Crystal & Space group & System & Functional & Theoretical band gap E_g [eV] \\
\hline
Cd₂GeZnS₄ & Amm2 & at 6 GPa & PBE+D3(BJ) & 0.0 \\